First-principles data

crystal	space group	theory	ρ [g/cm3]	average nearest-neighbor distance [Å]	lattice parameter a [Å]	cell length b [Å]	c-axis length [Å]	S-site bond distance averaged over the first neighbor shell [Å]
Fe2PS5	Imma	PBEsol	3.709	2.153	6.195	6.593	13.28	2.202